Crystal & Space group & System & Theory & Remark & Result \\
\hline
CoNiB$_2$ & No. 38 & +3% biaxial strain in the (001) plane & BLYP & - & density of electronic states g(E) within roughly 0.2 eV on either side of the Fermi level 0.537 states/eV per atom; mean carrier speed at the Fermi energy 3.151 10⁵ m/s \\
CrMoCN & P-6m2 & at 8 GPa & DFT-LDA & - & density of electronic states g(E) within roughly 0.2 eV on either side of the Fermi level 0.363 states/eV per atom \\
TiNbCu$_4$ & No. 38 & +1% biaxial strain in the (001) plane, other dimensions held & r2SCAN meta-GGA & - & density of electronic states g(E) within roughly 0.2 eV on either side of the Fermi level 0.540 states/eV per atom; energy difference ΔE with respect to the unstrained lattice 2.400 meV atom⁻¹; average of the two in-plane principal stresses (tension taken as positive) 3.249 GPa \\
Cr$_3$Ge & No. 221 & - & PW91 & - & density of electronic states g(E) within roughly 0.2 eV on either side of the Fermi level 1.375 states/eV per atom; mean carrier speed at the Fermi energy 2.376 10⁵ m/s \\
titanium(IV) selenide & - & 2D slab & AM05 & - & density of electronic states g(E) within roughly 0.2 eV on either side of the Fermi level 0.274 states/eV per atom \\
InCuO & No. 67 & - & WC & doubtful & density of electronic states g(E) within roughly 0.2 eV on either side of the Fermi level 0.104 states/eV per atom \\
CuSnO2 & P4mm & +1.5% uniaxial strain along [001] & WC & - & density of electronic states g(E) within roughly 0.2 eV on either side of the Fermi level 0.435 states/eV per atom; mean carrier speed at the Fermi energy 3.311 10⁵ m/s \\
bcc wolfram & - & - & DFT-LDA & - & density of electronic states g(E) within roughly 0.2 eV on either side of the Fermi level 0.476 states/eV per atom; mean carrier speed at the Fermi energy 8.409 10⁵ m/s \\
TiTaN2 & P3m1 & +2.4% biaxial strain in the (0001) plane, other dimensions held & rSCAN & - & density of electronic states g(E) within roughly 0.2 eV on either side of the Fermi level 0.676 states/eV per atom; mean carrier speed at the Fermi energy 2.848 10⁵ m/s \\
C54-titanium disilicide & - & +1.5% biaxial strain in the (001) plane & GGA-PBEsol & - & density of electronic states g(E) within roughly 0.2 eV on either side of the Fermi level 0.372 states/eV per atom \\
Pb$_3$Si$_5$ & No. 38 & - & DFT-LDA & - & density of electronic states g(E) within roughly 0.2 eV on either side of the Fermi level 0.156 states/eV per atom \\
PdNiGe & No. 129 & - & RPBE & - & density of electronic states g(E) within roughly 0.2 eV on either side of the Fermi level 0.177 states/eV per atom \\
Pd$_3$HgC & No. 221 & - & GGA-PBE & - & density of electronic states g(E) within roughly 0.2 eV on either side of the Fermi level 0.711 states/eV per atom; Hill shear modulus 24.39 GPa; polycrystalline Young's modulus (Hill) 69.73 GPa; stiffness matrix element C11 228.7 GPa; stiffness matrix element C12 132.8 GPa; stiffness matrix element C44 14.95 GPa \\
WTiS$_3$Se & No. 156 & - & PBE+D3(BJ) & doubtful & density of electronic states g(E) within roughly 0.2 eV on either side of the Fermi level 0.188 states/eV per atom \\
CeMg & No. 221 & +1.6% uniaxial strain along [001] & GGA-PBEsol & doubtful & density of electronic states g(E) within roughly 0.2 eV on either side of the Fermi level 3.882 states/eV per atom \\
NbN & Fm-3m & - & GGA-PBEsol & - & density of electronic states g(E) within roughly 0.2 eV on either side of the Fermi level 0.477 states/eV per atom \\
PdFe$_2$ & No. 194 & - & WC & - & density of electronic states g(E) within roughly 0.2 eV on either side of the Fermi level 1.157 states/eV per atom; spin polarization near the Fermi level -74.37 %; largest atomic spin magnetic moment 2.874 μB \\
CoAgCu$_6$ & No. 123 & -3% biaxial strain in the (001) plane & GGA-PBE & doubtful & density of electronic states g(E) within roughly 0.2 eV on either side of the Fermi level 0.614 states/eV per atom; average of the two in-plane principal stresses (tension taken as positive) -4.709 GPa \\
CoRuNiSi$_6$ & No. 156 & - & revTPSS & - & density of electronic states g(E) within roughly 0.2 eV on either side of the Fermi level 0.342 states/eV per atom \\
WVO$_4$ & No. 65 & - & r²SCAN+rVV10 & - & density of electronic states g(E) within roughly 0.2 eV on either side of the Fermi level 0.287 states/eV per atom; spin polarization near the Fermi level 73.89 %; largest atomic spin magnetic moment 1.760 μB \\
PbSiGe$_2$ & No. 25 & - & WC & - & density of electronic states g(E) within roughly 0.2 eV on either side of the Fermi level 0.084 states/eV per atom \\
Pd$_2$MnPt$_3$Ni$_2$ & No. 65 & on the lattice of Fe2MnPt3Ni2 & LDA (VWN) & - & density of electronic states g(E) within roughly 0.2 eV on either side of the Fermi level 1.426 states/eV per atom; spin polarization near the Fermi level -2.96 %; largest atomic spin magnetic moment 3.113 μB \\
PtNiGeSi & Pmc21 & +2% uniaxial strain along [001] & GGA-PBEsol & - & density of electronic states g(E) within roughly 0.2 eV on either side of the Fermi level 0.242 states/eV per atom; energy difference ΔE with respect to the unstrained lattice 2.856 meV atom⁻¹; tension-positive uniaxial stress 3.265 GPa \\
WMo$_2$ & No. 69 & -2% biaxial strain in the (100) plane & GGA-PBE & - & density of electronic states g(E) within roughly 0.2 eV on either side of the Fermi level 0.552 states/eV per atom; mean carrier speed at the Fermi energy 7.634 10⁵ m/s; energy difference ΔE with respect to the unstrained lattice 22.30 meV atom⁻¹; average of the two in-plane principal stresses (tension taken as positive) -11.14 GPa \\
metallic silver & No. 229 & - & SCAN & doubtful & density of electronic states g(E) within roughly 0.2 eV on either side of the Fermi level 0.268 states/eV per atom \\
TaWMoS6 & - & sheet & r2SCAN meta-GGA & - & density of electronic states g(E) within roughly 0.2 eV on either side of the Fermi level 0.274 states/eV per atom \\
WMo$_2$GeSi$_5$ & No. 8 & -2.4% uniaxial strain along [010] & LAK & - & density of electronic states g(E) within roughly 0.2 eV on either side of the Fermi level 0.067 states/eV per atom \\
MnFe$_6$Pt & No. 123 & - & GGA-PBE & - & density of electronic states g(E) within roughly 0.2 eV on either side of the Fermi level 1.088 states/eV per atom; spin polarization near the Fermi level 15.54 %; largest atomic spin magnetic moment 2.397 μB \\
Ge$_2$SiC & No. 156 & at 1.5 GPa & GFN1-xTB (tight binding) & - & density of electronic states g(E) within roughly 0.2 eV on either side of the Fermi level 0.449 states/eV per atom; mean carrier speed at the Fermi energy 5.319 10⁵ m/s \\
Co$_3$Pd$_5$Ni$_2$ & No. 156 & -1.5% uniaxial strain along [11-20] & GGA-PBE & - & density of electronic states g(E) within roughly 0.2 eV on either side of the Fermi level 1.345 states/eV per atom; spin polarization near the Fermi level -67.17 %; largest atomic spin magnetic moment 2.010 μB; energy difference ΔE with respect to the unstrained lattice 2.022 meV atom⁻¹; tension-positive uniaxial stress -3.307 GPa \\
BaHf$_3$O$_6$ & No. 123 & on the lattice of BaTi3O6 & GGA-PBE & - & density of electronic states g(E) within roughly 0.2 eV on either side of the Fermi level 0.459 states/eV per atom \\
Pt2STe & - & sheet, +1% uniaxial strain along a shortest lattice vector & WC & - & density of electronic states g(E) within roughly 0.2 eV on either side of the Fermi level 0.558 states/eV per atom \\